First-principles data

[HSE06 hybrid DFT] rutile SnO2, Sb–Zn complex (Sb_Sn–Zn_Sn), charge 0, spin 1/2, about Cs symmetry, nucleus: Zn with 6 O at 2.05 to 2.27 Å, part of the defect, 2.27 Å from the atom with the most spin (remark: the isotropic part lacks core polarization): isotropic hyperfine coupling constant of ⁶⁷Zn = -4.83 MHz, axial hyperfine parameter b(⁶⁷Zn) (where A∥ = a + 2b) = -0.19 MHz
[HSE06 hybrid DFT] alpha-Al2O3 (R-3c), N on O's site next to Zn on Al's site, charge 0, spin 1, about C1 symmetry, nucleus: Zn with 5 O at 1.91 to 2.22 Å and 1 N at 2.28 Å, part of the defect, 2.28 Å from the atom with the most spin (remark: the isotropic part lacks core polarization): isotropic hyperfine coupling constant of ⁶⁷Zn = -11.3 MHz, axial hyperfine parameter b(⁶⁷Zn) (where A∥ = a + 2b) = 2.88 MHz
[PBEsol on HSE06 geometries] zinc blende SiC, substitutional Zn on the Si site (Zn_Si), 3C polytype, charge +1, spin 3/2, about Td symmetry, nucleus: Zn with 4 C at 2.07 Å, part of the defect, 2.07 Å from the atom with the most spin (remark: the isotropic part lacks core polarization): isotropic hyperfine coupling constant of ⁶⁷Zn = -16.4 MHz, axial hyperfine parameter b(⁶⁷Zn) (where A∥ = a + 2b) = 0.00 MHz
[HSE06 hybrid DFT] beta-Ga2O3, Hf–Zn complex (Hf_Ga–Zn_Ga), charge +1, spin 1/2, on the Ga site with 4 O at a mean 1.84 Å and the Ga site with 6 O at a mean 2.00 Å, about C1 symmetry, nucleus: Zn with 4 O at 1.90 to 1.98 Å, part of the defect, 1.98 Å from the atom with the most spin (remark: the isotropic part lacks core polarization): isotropic hyperfine coupling constant of ⁶⁷Zn = -10.5 MHz, axial hyperfine parameter b(⁶⁷Zn) (where A∥ = a + 2b) = -1.15 MHz
[HSE06 hybrid DFT] InGaZnO4 (#10), N interstitial (N_i), Ga and Zn ordered in rows, charge 0, spin 1/2, about Cs symmetry, nucleus: Zn with 4 O at 1.96 to 1.99 Å, 3.22 Å from the atom with the most spin, mean of 2 alike (remark: the isotropic part lacks core polarization): isotropic hyperfine coupling constant of ⁶⁷Zn = -0.49 MHz, axial hyperfine parameter b(⁶⁷Zn) (where A∥ = a + 2b) = 0.15 MHz
[HSE06 hybrid DFT] wurtzite ZnO (#186), Ag–vacancy complex (Ag_Zn–v_O), charge +2, spin 1/2, about Cs symmetry, nucleus: Zn with 4 O at 1.96 to 2.01 Å, 3.28 Å from the atom with the most spin, mean of 2 alike (remark: the isotropic part lacks core polarization): isotropic hyperfine coupling constant of ⁶⁷Zn = -5.42 MHz, axial hyperfine parameter b(⁶⁷Zn) (where A∥ = a + 2b) = -0.48 MHz
[PBEsol on HSE06 geometries] zinc-blende GaP (F-43m), Zn on Ga's site next to a vacancy of P, charge +1, spin 1/2, about C3v symmetry, nucleus: Zn with 3 P at 2.30 Å, part of the defect, 4.32 Å from the atom with the most spin (remark: this charge is never the stable one; the isotropic part lacks core polarization): isotropic hyperfine coupling constant of ⁶⁷Zn = 3.59 MHz, axial hyperfine parameter b(⁶⁷Zn) (where A∥ = a + 2b) = 1.22 MHz
[DD-PBE0 on HSE06 geometries] cubic GaAs, Zn–vacancy complex (Zn_Ga–v_As), charge +1, spin 1/2, about Cs symmetry, nucleus: Zn with 3 As at 2.39 Å, part of the defect, 4.26 Å from the atom with the most spin (remark: this charge is never the stable one; the isotropic part lacks core polarization): isotropic hyperfine coupling constant of ⁶⁷Zn = 1.49 MHz, axial hyperfine parameter b(⁶⁷Zn) (where A∥ = a + 2b) = 1.09 MHz
[HSE06 hybrid DFT] 2H-AlN, S–Zn complex (S_N–Zn_Al), charge +1, spin 1/2, about Cs symmetry, nucleus: Zn with 3 N at 1.91 to 2.14 Å and 1 S at 2.23 Å, part of the defect, 2.14 Å from the atom with the most spin (remark: the isotropic part lacks core polarization): isotropic hyperfine coupling constant of ⁶⁷Zn = -51.4 MHz, axial hyperfine parameter b(⁶⁷Zn) (where A∥ = a + 2b) = 9.22 MHz
[HSE06 hybrid DFT] c-In2O3, Zn–Zn complex (Zn_In–Zn_In), charge -1, spin 1/2, on the In site with 6 O at a mean 2.18 Å and the In site with 6 O at a mean 2.19 Å, about C1 symmetry, nucleus: Zn with 5 O at 2.05 to 2.16 Å, part of the defect, 2.58 Å from the atom with the most spin (remark: this charge is never the stable one; the isotropic part lacks core polarization): isotropic hyperfine coupling constant of ⁶⁷Zn = -14.4 MHz, axial hyperfine parameter b(⁶⁷Zn) (where A∥ = a + 2b) = 1.25 MHz